First-principles data

perovskite GdMnO₃
functional: r2SCAN+U
quadrupole coupling size (Mn): 7.02 MHz
highest NQR line (Mn): 2.03 MHz

K2Al2Sb3 in P21/c
functional: r2SCAN+rVV10
energy above hull: 0.0 meV/atom
cohesive energy: 3.02 eV/atom
density: 3.74 g/cm³
formation energy with spin-orbit coupling: -0.487 eV/atom

MnS₂O₆F₂ in #147
functional: r2SCAN+U+rVV10
volume: 14 Å³ per atom

C₂₀H₁₄F₂ in #14
functional: r2SCAN+rVV10
electron density of states mass: 5.0 m_e
effective density of conduction states at 300 K: 2.8e+20 per cm³
distance to the next conduction band: 0.01 eV
hole mass: 1.9 m_e
hole density of states mass: 2.2 m_e
effective density of valence states at 300 K: 8e+19 per cm³

V4InC3 in P63/mmc
functional: DFT (r2SCAN)
mean Bader charge (V): 1.39 e
mean Bader charge (In): -0.47 e
mean Bader charge (C): -1.69 e

Li4AuI5 in R3m
functional: hybrid DFT (HSE06)
computed band gap: 2.2 eV

In₂PoSe₂ in #109
functional: r2SCAN+rVV10
energy above hull: 1 meV/atom
cohesive energy: 3.17 eV/atom
density: 5.81 g/cm³
formation energy with spin-orbit coupling: -0.519 eV/atom

Zr₃Sn in #59
functional: DFT (r2SCAN)
plasma frequency: 2.81 eV
rms Fermi velocity: 3.02 ×10⁵ m/s
resistivity times mean free path: 20.3 ×10⁻¹⁶ Ω m²
lowest plasma frequency: 2.64 eV
highest plasma frequency: 3.10 eV
resistivity times mean free path along best axis: 17.6 ×10⁻¹⁶ Ω m²